Simulation summary

gas-phase reaction SnMe3(tBu) → SnMe3 + tBu
functional: PBE0-D3(BJ)
Sn-L bond length in the reactant (L = leaving ligand, bound through C): 2.182 Å
total Wiberg-Mayer bond order to the leaving ligand: 0.80
relaxed force constant of the breaking bond: 190 N/m
net Bader charge on the leaving group in the reactant: -0.37 e
unrelaxed electronic dissociation energy: 282 kJ/mol

coherent, periodic (111) multilayer of perovskite-phase SrTiO3 and BaTiO3, cation planes per layer: 1/3, cell: stress-free, space group: R3m, axes: pseudocubic a ≤ b ≤ c, T: 0 K, single domain, constant strain
functional: r2SCAN+rVV10 with PBEsol's Born charges and ε∞
remark: this method missed its lab check; functionals disagree over twofold along one direction; the cell is polar, so this may be a frozen ferroelectric's response; omits the quantum motion that keeps real SrTiO3 non-polar
mean static dielectric constant ε0: 71.3
static dielectric constant perpendicular to the layers: 40.1
total (electronic + ionic) dielectric constant along a: 71.1
static dielectric tensor component εbb: 71.1
static dielectric constant along c: 71.8

additional F atom in a-Ta36Si14N50, in one cell, at the highest saddle of the easiest endless path, with nearby atoms Ta 2.05, Si 2.09, Ta 2.09, N 2.27, N 2.31, Ta 2.55 Å away
functional: r²SCAN
remark: a learned potential made the glass
q_Bader(F): -0.85 e
estimated fluorine partial volume v_F: 7.5 Å³
largest displacement of any host atom (here Ta): 0.24 Å

α-cristobalite SiO2(101) with 4.9 single silanols per nm², band of the O-H stretch of hydrogen-bonded OH bonded to Si (the higher in wavenumber of 2 such; one mode per cell) at the reacting site after the step O-H* + Hf(MeCp)2Me(OMe) → O-Hf(MeCp)2(OMe)* + CH4, 1.6 nm² cell
functional: r2SCAN+rVV10
remark: such values missed their lab check in r2SCAN+rVV10; the product may have lower forms; rough for a hydrogen-bonded group
anharmonic vibrational frequency in the Morse approximation: 3282 cm⁻¹

hydroxylated monoclinic ZrO2(-111) with 4.5 bridging OH nm⁻², H2O adsorbed on a full inhibitor layer of butanal (bound by butanal + H* → C4H9O*; 3.0 per nm²), supercell area of 1.33 nm²
functional: rev-vdW-DF2//r2SCAN+rVV10
remark: r2SCAN+rVV10 missed its lab check on layers' densities and losses
energy change on adsorption of the intact molecule (negative if bound): -1.17 eV

(110) surface of molybdenum carrying 3.6 I per nm² on the terrace, etch step *MoI2 + *I → MoI3(g) (the Mo is an adatom, and takes I from the terrace), cell area 1.12 nm²
functional: RPBE//r2SCAN+rVV10
remark: not checked against measurements; the open-shell product is less sure
desorption energy (E_des) of the gas-phase product: 4.26 eV

InGaZnO4 with an amorphous structure, O atom (neighbours Ga at 1.86 Å (which has 5 O), In at 2.02 Å (6 O), In at 2.11 Å (6 O)), sample 6, generated by quenching, no defect introduced, smeared by 1 eV, energy axis anchored to the peak position measured for ZnO
functional: r2SCAN with half a core hole
remark: not checked against measurements; a learned potential made the glass
absolute height of the 1st of 3 peaks in the oxygen K-edge absorption spectrum: 0.61 Mb
X-ray absorption cross-section σ at the 2nd of 3 O K-edge peaks: 1.20 Mb
σ_abs at the 3rd of 3 O K-edge peaks: 0.41 Mb

amorphous In-Ga-Zn-O (In:Ga:Zn = 1:2:1), O atom (neighbours Ga at 1.89 Å (which has 3 O), Ga at 1.90 Å (5 O), Ga at 2.09 Å (5 O), Zn at 2.23 Å (5 O); 3.09 Å from the defect) at an O vacancy (charge +1; the missing O was bonded to 2 Ga and 1 Zn; nearest metals Ga at 1.7 Å, Zn at 2.0 Å, Ga at 2.6 Å, Zn at 3.4 Å and Ga at 3.5 Å)
functional: r²SCAN
remark: a learned potential made the glass; this form is never the stable one in HSE06
spin-up minus spin-down s-electron count in the atomic PAW sphere: 0.007 electrons
atomic p spin population (PAW sphere): 0.045 electrons

gaseous ZnH(NHtBu)
functional: PBE0-D3(BJ)
Zn-H bond length (central atom to ligand): 1.503 Å
Zn-N bond length (central atom to ligand): 1.801 Å
partial charge on the central Zn from IAO population analysis: 1.18 e
atoms-in-molecules (AIM) charge of the central Zn atom: 0.88 e

Si2H6 adsorbed on Si-terminated NbSi2(10-12) precovered with 5.2 I per nm², A = 1.53 nm²
functional: r2SCAN+rVV10//rev-vdW-DF2
remark: a rough estimate, and no saddle
energy for the molecule to squeeze through the adlayer, with the gas-phase molecule as zero: 0.16 eV

gaseous ZrF4(NH3)⁻, doublet, anion of: amminetetrafluorozirconium
functional: ωB97X-D3(BJ)
remark: the ion is at best metastable
center-to-ligand d_min(Zr–F): 1.981 Å
largest Zr–F separation between centre and ligand: 2.027 Å
interatomic distance d(Zr-N): 2.443 Å
smallest F–Zr–F bond angle: 94 degrees
largest fluorine–zirconium–fluorine bond angle: 160 degrees
smallest angle subtended at zirconium by its fluorine and nitrogen neighbours: 73 degrees

tetragonal Ta2OsB2 in P4/mnc, after r2SCAN structural relaxation
functional: r2SCAN+SOC + Boltzmann transport with a constant mean free path
remark: not checked against measurements
orbital contribution to the transverse MR ratio (3-axis avg., B·λ = 100 T·nm): 2.8 %
orbital contribution to the transverse MR ratio (3-axis avg., B·λ = 1000 T·nm): 80 %
three-axis-averaged longitudinal orbital magnetoresistance at Bλ = 100 T·nm: 1.1 %
three-axis-averaged longitudinal orbital magnetoresistance at Bλ = 1000 T·nm: 20 %

reaction Si(OH)F2-OSiH3 + HF + H3PO4 (aq, Si-O cleavage, SiO2 cluster model), explicit solvation by 3 extra waters, 1 molar etchant in preassociated form, associative channel
functional: ωB97M-V/C-PCM//B3LYP-D4
remark: this method missed its lab check
Gibbs free energy of activation ΔG‡ at 25 °C for the greatest climb from the reactants or any previously reached minimum: 61.0 kJ/mol
log10(k_Eyring/s⁻¹) per bond at 25 °C with 1 mol/L pre-associated etchant: 2.1

amorphous In-Ga-Zn-O (In:Ga:Zn = 2:1:1), O atom (bonded to 2 In and 1 Ga; 2.97 Å from the defect) at an O vacancy holding one H (charge -1; as H on metal; the missing O was bonded to 1 In, 1 Ga and 1 Zn; nearest metals In at 2.2 Å, In at 2.6 Å, Ga at 3.3 Å, Zn at 3.6 Å and Ga at 3.8 Å)
functional: r²SCAN
remark: such values missed their lab check; a learned potential made the glass; it may ionize in a larger cell; metals trap two of the electrons, and in HSE06 such forms are almost never as stable as charge +1; includes a lasting rearrangement of the glass
C_Q (e²qQ/h) of ¹⁷O: 5.69 MHz
EFG asymmetry parameter η: 0.72

H loss from (CH3)3CNH* to give (CH3)3CN* and H* on the Si-terminated (10-11) facet of hexagonal-phase MoSi2
functional: rev-vdW-DF2
remark: this method missed its lab check
Ea from the adsorbed reactant: 1.06 eV

the reaction CH3CHCHC* → CH3CCHC* + H* on Ru(10-11)
functional: harmonic transition-state theory on RPBE//rev-vdW-DF2
log10 of the forward rate constant in s⁻¹ at 200 °C: 8.5
log10 of the forward rate constant in s⁻¹ at 300 °C: 9.3
log10 of the forward rate constant in s⁻¹ at 400 °C: 9.9
log10 of the reverse rate constant in s⁻¹ at 300 °C, per site at unit coverages: 7.3